{"formula": "Ti2Pd2InSb", "sg": "I-42d", "case": "121Sb Mössbauer spectrum", "xc": "DFT-r2SCAN", "Sb IS vs. InSb [mm/s]": 2.22, "quadrupole coupling eQV_zz at the Sb site [mm/s]": -0.65, "main component V_zz of the EFG tensor at Sb [×10²¹ V/m²]": 1.48, "quadrupole asymmetry parameter for antimony": 0.00}
{"formula": "cubic PdSbAs", "sg": "P213, cubic", "case": "Sb-121 Mossbauer data", "xc": "DFT-r2SCAN", "Sb IS vs. InSb [mm/s]": -1.13, "quadrupole coupling eQV_zz at the Sb site [mm/s]": -3.36, "main component V_zz of the EFG tensor at Sb [×10²¹ V/m²]": 7.67, "quadrupole asymmetry parameter for antimony": 0.00}